Simulation summary

* MnFeCo<sub>2</sub>Ni<sub>4</sub> [Pmm2, No. 25]: PET-OMat-S (machine-learned potential) E<sub>form</sub> -0.07 eV atom⁻¹
* CsKCd2As2 [P3m1]: rSCAN E<sub>form</sub> -0.43 eV atom⁻¹
* Zr<sub>3</sub>Sn [Cmcm, No. 63]: PBEsol E<sub>form</sub> -0.43 eV atom⁻¹
* LiYbAu<sub>2</sub>P<sub>2</sub> [P-3m1, No. 164]: LDA (remark: doubtful: differences from other cells or methods may come from unequal k-meshes, smearings or other settings) E<sub>form</sub> -0.77 eV atom⁻¹
* Zr<sub>3</sub>Nb<sub>3</sub>Ir<sub>2</sub> [Pmm2, No. 25]: PET-MAD-S 1.6 (machine-learned potential) E<sub>form</sub> -0.46 eV atom⁻¹
* BaNiSi [P213]: OFR2 (remark: doubtful: it includes the strain energy of another functional's geometry) E<sub>form</sub> -0.53 eV atom⁻¹
* ZrTi<sub>2</sub>N [Cmmm, No. 65]: HSE06 (remark: doubtful: it includes the strain energy of another functional's geometry) E<sub>form</sub> -1.11 eV atom⁻¹
* Ca<sub>4</sub>AgTiN<sub>2</sub> [Amm2, No. 38]: MACE-MPA-0 (machine-learned potential) E<sub>form</sub> -0.37 eV atom⁻¹